Simulation summary

* GaN (0001) face bearing H₂O on one in four first-layer Ga atoms and OH on all the others, etch step *Ga + *OH + HF(g) + NH3(g) → *Ga-F + H2O(g) + NH3(g) (HF turning OH into H2O, with NH3 as the proton's relay), lateral cell area of 1.05 nm²: rev-vdW-DF2//r2SCAN+rVV10 (remark: not checked against measurements; a barrierless path may exist; a higher saddle may lie on the way; the polar slab has an unscreened field; the saddle covers only a later part of the step; the saddle covers only part of the step; the saddle may be that of another motion; the surface is metastable, as it has a lower form) barrier for the reverse step, starting from an intermediate 0.39 eV
* interfacial As dangling bond (two Ga and one As back-bond) in Al₂O₃ on As-terminated GaAs(001), 1.2 Å into the GaAs from interface 1, the upper As-terminated (001) face of GaAs against Al2O3, total charge 0, reaction: As• + HF → As-F + H: LC-ωPBE (remark: one path at one site in one model; the dangling bond's spin starts on another atom; the released atom ends up bonded, not free; an end point may not be fully relaxed; more than one step, with one saddle converged; the path dips below its end; not checked against measurements) back-reaction barrier, Eb,rev 1.19 eV
* amorphous SiO₂ surface bearing 4.1 OH groups per nm², reaction O-H* + SiMe3(NEt2) → O-SiMe3* + HNEt2 (first ligand exchange), 1.45 nm² slab cell: rev-vdW-DF2//r2SCAN+rVV10 (remark: r2SCAN+rVV10 missed its lab check on barriers; a higher saddle may lie on the way; one patch of a glass that a learned potential made; the reference surface relaxed to a lower form; the saddle covers only a later part of the step; the saddle covers only part of the step) energy barrier of the reverse surface reaction, from adsorbed products 0.86 eV